DFT results

* HfGeN2 [R3m]: PBEsol (remark: doubtful) formation energy -0.57 eV atom⁻¹